Calculated properties

Calculations on Hf3Be4C5 (R-3m) with r2SCAN meta-GGA yield a volumetric mass density of 8.97 g/cm³, an energy above the convex hull of competing phases of 50 meV per atom, a cohesive energy of 6.67 eV per atom and a DOS at E_F of 0.08 per eV per atom.

With r2SCAN meta-GGA, we obtain for Nb2VMo2ReAl2 (C2) a volumetric mass density of 9.01 g/cm³, an energy above the convex hull of competing phases of 52 meV per atom, a cohesive energy of 5.74 eV per atom and a DOS at E_F of 0.52 per eV per atom.

With r2SCAN meta-GGA, we obtain for alpha-PdCl2 a volumetric mass density of 4.01 g/cm³, an energy above the convex hull of competing phases of 31 meV per atom and a cohesive energy of 2.87 eV per atom. In experiments on PdCl2 (Pnnm), the density is 4 g/cm³ (rhombic). In experiments on PdCl2 (phase not stated), the cohesive energy is 2.83 eV per atom (heats of formation).

With r2SCAN meta-GGA, we obtain for W4Ti3Si4N13 (P-3m1, No. 164) a volumetric mass density of 7.90 g/cm³, a cohesive energy of 6.46 eV per atom and a DOS at E_F of 0.158 per eV per atom.

With r2SCAN meta-GGA, we obtain for Mo2W2Ta5B2 (Cmmm, No. 65) a volumetric mass density of 15.26 g/cm³ and a DOS at E_F of 0.37 per eV per atom.

Calculations on Zr3N2 (R-3c, No. 167) with r2SCAN meta-GGA yield a volumetric mass density of 6.93 g/cm³, an energy above the convex hull of competing phases of 31 meV per atom, a cohesive energy of 6.91 eV per atom and a DOS at E_F of 0.38 per eV per atom.

With r2SCAN meta-GGA, we obtain for NbMg6O8 (Cmmm, No. 65) a volumetric mass density of 3.95 g/cm³, an energy above the convex hull of competing phases of 54 meV per atom and a cohesive energy of 5.53 eV per atom.

Calculations on 2H-AlP with r2SCAN meta-GGA yield a volumetric mass density of 2.34 g/cm³, an energy above the convex hull of competing phases of 5 meV per atom and a cohesive energy of 4.23 eV per atom. As measured, AlP (F-43m) has a cohesive energy of 4.26 eV per atom (bulk 3D crystal). As measured, AlP (cubic, F-43m) has a density of 2.4 g/cm³ (300 K).